Calculated properties

Lu3Ir4Si4 (Immm)
functional: DFT-LDA
shear modulus: 94 GPa
Young's modulus: 244 GPa